Simulation summary

- SrTiO3 (perovskite) with vacancy concentrations of 1/8 V_Ti and 2/8 V_O per formula unit, minimum-energy configuration among those sampled, fully optimized, P1 symmetry, a ≤ b ≤ c in pseudocubic notation, monodomain, clamped-cell response at 0 K: r2SCAN+rVV10 with PBEsol's Born charges and ε∞ (remark: this method missed its lab check; the cell is polar, so this may be a frozen ferroelectric's response; omits the quantum motion that keeps real SrTiO3 non-polar) lowest principal static permittivity 65.4, middle principal static permittivity 77.3, highest principal static permittivity 108
- rutile-phase TiO2 containing 1 La in place of Ti and 1 F in place of O per 16 formula units, stress-free monoclinic cell (Cm), most stable ordering examined, axes of the rutile prototype with a ≤ b, constant-strain values for one domain at 0 K: LDA (remark: the same calculation in r2SCAN+rVV10 missed its lab check; the rutile cell is partly reconstructed; the rutile cell can't hold a distortion that may lower it; the cell is polar, so this may be a frozen ferroelectric's response; undoped rutile TiO2 comes out much too soft) lowest principal static permittivity 57.7, middle principal static permittivity 167, highest principal static permittivity 221
- rutile-structured TiO2 with 2 lanthanum substituted for titanium and 2 interstitially incorporated hydrogen per 8 formula units, lowest arrangement found, stress-free, space group P-1, the ideal rutile cell's axes a ≤ b, single domain at 0 K and fixed strain: r2SCAN+rVV10 with PBEsol's Born charges and ε∞ (remark: this method missed its lab check; the rutile cell is probably only metastable; the rutile cell is partly reconstructed; functionals disagree over twofold along one direction; functionals disagree on whether it's polar; undoped rutile TiO2 comes out much too soft) lowest principal static permittivity 18.2, middle principal static permittivity 66.0, highest principal static permittivity 129
- TiO2 (anatase, 8 f.u. cell, 2 Ge in place of Ti), single quasi-random structure, sp. gr. C2/m, a ≤ b (ideal anatase axes), single domain at 0 K, cell fixed at its stress-free shape and volume: PBEsol (remark: the same calculation in r2SCAN+rVV10 missed its lab check) lowest principal static permittivity 22.3, middle principal static permittivity 35.3, highest principal static permittivity 38.6
- perovskite-phase SrTiO3 with Hf occupying 1 of the Ti sites in 4 formula units, (111) film at -2% biaxial strain, space group P1, pseudocubic axes a ≤ b ≤ c, single domain at 0 K and fixed strain: PBEsol (remark: the same calculation in r2SCAN+rVV10 missed its lab check; a very soft mode makes the permittivity uncertain normal to the film; for one orientation of the dopants; the cell is polar, so this may be a frozen ferroelectric's response; omits the quantum motion that keeps real SrTiO3 non-polar) lowest principal static permittivity 58.0, middle principal static permittivity 228, highest principal static permittivity 570
- perovskite-phase SrTiO3 with Ba occupying 1 of the Sr sites in 4 formula units, (001) film at 0% biaxial strain, space group Pm, pseudocubic axes a ≤ b, single domain at 0 K and fixed strain: PBEsol (remark: the same calculation in r2SCAN+rVV10 missed its lab check; functionals disagree over twofold along one direction; for one orientation of the dopants; the cell is polar, so this may be a frozen ferroelectric's response; omits the quantum motion that keeps real SrTiO3 non-polar) lowest principal static permittivity 100, middle principal static permittivity 219, highest principal static permittivity 243
- oxygen-deficient Be-doped rutile TiO2 (1 Ti-site Be and 1 O vacancy in 8 f.u.), minimum-energy configuration among those tried, relaxed to σ = 0, SG P1, ideal rutile axes a ≤ b, one domain, 0 K, constant strain: LDA (remark: the same calculation in r2SCAN+rVV10 missed its lab check; the cell is polar, so this may be a frozen ferroelectric's response; undoped rutile TiO2 comes out much too soft) lowest principal static permittivity 38.5, middle principal static permittivity 48.9, highest principal static permittivity 53.9
- anatase phase of TiO2, (112) epilayer, biaxial strain -2%, SG C2/c, parent anatase axes, a ≤ b, single domain, T = 0 K, const. strain: LDA (remark: the same calculation in r2SCAN+rVV10 missed its lab check) lowest principal static permittivity 25.6, middle principal static permittivity 46.6, highest principal static permittivity 54.7
- perovskite SrTiO3 with 1 Hf for Ti in 4 formula units, (001) film clamped to the lattice of SrRuO3, space group P1, pseudocubic axes a ≤ b, single domain at 0 K and fixed strain: LDA (remark: the same calculation in r2SCAN+rVV10 missed its lab check; functionals give different space groups; for one orientation of the dopants; the cell is polar, so this may be a frozen ferroelectric's response; omits the quantum motion that keeps real SrTiO3 non-polar) lowest principal static permittivity 48.3, middle principal static permittivity 194, highest principal static permittivity 206
- rutile-type TiO2 with 1 Sn substituted for Ti per 8 formula units, P1 structure, (101) film constrained to the MoO2 lattice, directions refer to the ideal rutile cell, single-domain response at fixed strain and 0 K: r2SCAN+rVV10 with PBEsol's Born charges and ε∞ (remark: this method missed its lab check; for one orientation of the dopants; the cell is polar, so this may be a frozen ferroelectric's response; undoped rutile TiO2 comes out much too soft) lowest principal static permittivity 83.1, middle principal static permittivity 96.7, highest principal static permittivity 129
- perovskite SrTiO3 with 2 Y substituting for Ti and 1 O vacancy per 4 formula units, lowest-energy config. found, stress = 0, SG Pm, pseudocubic a ≤ b ≤ c, single domain, 0 K, const. strain: r2SCAN+rVV10 with PBEsol's Born charges and ε∞ (remark: this method missed its lab check; omits the quantum motion that keeps real SrTiO3 non-polar) lowest principal static permittivity 16.5, middle principal static permittivity 19.1, highest principal static permittivity 26.3
- Ruddlesden-Popper-type Sr5Ti4O13, (001)-oriented film under +0.5% biaxial strain, space group C2/c, axes of the ideal Ruddlesden-Popper cell with a ≤ b, single domain, 0 K, constant strain: LDA (remark: the same calculation in r2SCAN+rVV10 missed its lab check; functionals disagree on whether it's polar) lowest principal static permittivity 42.1, middle principal static permittivity 520, highest principal static permittivity 670
- rutile TiO2 with 2 Gd for Ti and 1 O vacancy in 12 formula units, lowest arrangement found, stress-free, space group P1, the ideal rutile cell's axes a ≤ b, single domain at 0 K and fixed strain: r2SCAN+rVV10 with PBEsol's Born charges and ε∞ (remark: this method missed its lab check; the rutile cell is partly reconstructed; the rutile cell can't hold a distortion that may lower it; the cell is polar, so this may be a frozen ferroelectric's response; undoped rutile TiO2 comes out much too soft) lowest principal static permittivity 19.0, middle principal static permittivity 45.4, highest principal static permittivity 74.0
- perovskite phase of SrZrO3, coherent (110) layer, biaxial misfit strain um = +2%, single Pnma domain, pseudo-cubic axes ordered a ≤ b, strain-clamped response at 0 K: r2SCAN+rVV10 with PBEsol's Born charges and ε∞ (remark: not checked against measurements) lowest principal static permittivity 33.6, middle principal static permittivity 37.4, highest principal static permittivity 52.7
- Ruddlesden-Popper-type Sr3Sn2O7, stress-free, space group Cmc21, the ideal Ruddlesden-Popper cell's axes a ≤ b, single domain at 0 K and fixed strain: LDA (remark: not checked against measurements) lowest principal static permittivity 12.6, middle principal static permittivity 14.6, highest principal static permittivity 18.7
- perovskite SrHfO3 supercell of 8 formula units with 1 Hf replaced by Ga and another 1 by Ta, lowest arrangement found, stress-free, space group P-1, pseudocubic axes a ≤ b ≤ c, single domain at 0 K and fixed strain: PBEsol (remark: the same calculation in r2SCAN+rVV10 missed its lab check) lowest principal static permittivity 28.2, middle principal static permittivity 31.3, highest principal static permittivity 40.0